Simulation summary

Zr-Zn-Ga compound Zr2Zn3Ga3 (Pmmm, #47); DFT (PBEsol); DOS within ~0.4 eV of EF 0.260 states/eV per atom
SrMgS2O8 (R-3, #148), F(O) center (3-fold site), 1 of 24 replaced; DFT (r2SCAN); theoretical max. energy gap near EF 3.613 eV; theoretical HOMO-LUMO gap 1.672 eV
In2SbBi (I-42d, #122), (110) face, d_slab = 7.0 Å; DFT (PBEsol); E_vac − E_VBM 4.37 eV
scandium indium aluminum nitride Sc3In2AlN6 (Pmm2, #25), neutral Al(In) center (site 2 of 2), 48-atom cell, chemical potentials of the pure elements; vdW-DF-C09 (remark: doubtful: it includes the strain energy of another functional's geometry); energy of formation -2.40 eV
Co-Pd-Ni compound CoPdNi5 (R3m, #160), (11-20) face, d_slab = 5.0 Å; DFT (r2SCAN); total magnetic moment per atom 0.90 Bohr magnetons per atom
Hf2NbWC4 (C2/m); DFT (r2SCAN); unit cell dimension a 10.64 Å; unit-cell parameter b 3.186 Å; c lattice constant 5.517 Å; volumetric mass density 12.28 g/cm3; nearest-neighbor distance averaged over all atoms 2.235 Å; interaxial angle β in the conventional cell 99.92 °
Ta2V2CN3 (P3m1, #156), neutral C(N) center (site 1 of 3), 32-atom cell, chemical potentials of the pure elements; PET-OMat-S (machine-learned potential); energy of formation 1.72 eV
TiS3 (titanium trisulfide) (P21/m, #11), Mn(S) center (site 1 of 3), 1 of 24 replaced; r2SCAN+rVV10; ΔE_sub 0.45 eV
KNa3H4S4 (P1); TASK; median of the optical transition energies 10.74 eV
Fe4Pt5Pd (P4/mmm), Ni substituting for Fe (site 2 of 2), 12.5% Ni; MS-B86bl; DOS within ~0.4 eV of EF 0.786 states/eV per atom; spin polarisation near the Fermi level -31.12 %; net spin magnetization integrated over the cell 26.91 Bohr magnetons; largest on-site spin moment 3.352 Bohr magnetons
calcium thallium nitride Ca3TlN (Pm-3m, #221), Cd(Ca) center, 1 of 24 replaced; DFT (PBEsol) (remark: doubtful); DOS within ~0.4 eV of EF 0.659 states/eV per atom
Ca-Au-Sn compound Ca3Au4Sn (R-3m, #166), In(Au) center (14-fold site), 1 of 16 replaced; DFT-LDA; DOS within ~0.4 eV of EF 0.408 states/eV per atom
SrCuF4 (I4/mcm), Cl substituting for F, 1 in 16; hybrid DFT (HSE06) (remark: doubtful); theoretical max. energy gap near EF 4.630 eV
In2Ga5PAs6 (R3m, #160), neutral As(i) center, 42-atom cell, chemical potentials of the pure elements; MS-PBEl (remark: doubtful: it includes the strain energy of another functional's geometry); energy of formation 2.86 eV
Bi2Se3 (Cm); r2SCAN+D3(BJ); shear modulus (VRH average) 18.05 GPa; Young's modulus (Voigt–Reuss–Hill average) 45.87 GPa; Poisson's ratio (Voigt–Reuss–Hill average) 0.271 [experiment: Bi2Se3 (R-3m): Young's modulus 58.6 GPa (film, polycrystalline, (00l)-textured, nanoindentation)]
CdAl4Sb4Se (Cm, #8); B1WC; threshold energy for strong absorption (10 per micrometer) 2.836 eV; 589 nm reflectivity 32.13 %; real refractive index (589 nm) 3.613; extinction coefficient at 589 nm 0.115; real refractive index (193 nm) 1.192; extinction coefficient at 193 nm 2.557
TiSn3S4Te4 (C2, #5), Bi(Sn) center (next to 2 S and 4 Te), 1 of 6 replaced; HISS; DOS within ~0.4 eV of EF 0.203 states/eV per atom
Pt-Cu compound Pt5Cu (C2/m, #12), (100) face, d_slab = 11.6 Å; HSE12s; DOS within ~0.2 eV of EF 0.733 states/eV per atom
V-Cr compound V8Cr (I4/mmm, #139), (100) face, d_slab = 17.7 Å; HSE03; DOS within ~0.2 eV of EF 1.032 states/eV per atom
Sr-Mg-Ag compound SrMg3Ag2 (P6/mmm, #191), neutral N(i) center, 36-site supercell; r2SCAN+SOC; DOS within ~0.4 eV of EF 0.451 states/eV per atom
GePtO4 (Cmmm, #65); DFT (r2SCAN); unit cell dimension a 6.338 Å; unit-cell parameter b 6.325 Å; c lattice constant 3.029 Å; volumetric mass density 9.073 g/cm3; nearest-neighbor distance averaged over all atoms 1.908 Å; average distance from Ge to its 6 nearest neighbors 1.903 Å
CaCo2SiGe (I4mm), In substituting for Ge, 20% In; r2SCAN+rVV10; DOS within ~0.4 eV of EF 0.447 states/eV per atom
W2NCl8 (P-1, #2); N12; DOS within ~0.4 eV of EF 0.641 states/eV per atom
CuP2O4H4 (P21/c, #14), neutral H(i) center, 44-site supercell; r2SCAN+D3(BJ); greatest distance moved by any host atom 0.549 Å
cesium tin antimonide CsSnSb (C2/m, #12), neutral v(Sb) center, 36-site supercell; DFT-LDA; DOS within ~0.4 eV of EF 0.249 states/eV per atom
lanthanum nickel germanide La3Ni3Ge2 (Cmcm, #63), (110) face, d_slab = 7.8 Å; HISS; DOS within ~0.2 eV of EF 0.411 states/eV per atom
BiSeBr (bismuth selenobromide), ultrathin sheet; mBEEF (remark: doubtful); E_vac − E_VBM 7.03 eV
nickel palladium silicide NiPdSi2 (P4mm, #99); AM05; cell volume per atom 12.6 Å^3/atom
Sr-Sc-Ni compound SrSc4Ni5 (P4/mmm, #123), (110) face, d_slab = 6.8 Å; HSE12; DOS within ~0.2 eV of EF 0.386 states/eV per atom
Ti-Ta-Mo compound TiTaMo2 (Cmcm, #63), (001) face, d_slab = 9.0 Å; r2SCAN+SOC; surface energy per unit area 2.49 J/m²
strontium bismuth oxide Sr3BiO6 (R-3, #148); MACE-MPA-0 (machine-learned potential); formation enthalpy -2.18 eV atom⁻¹
InNiO3 (R3c); vdW-DF2; theoretical HOMO-LUMO gap 0.000 eV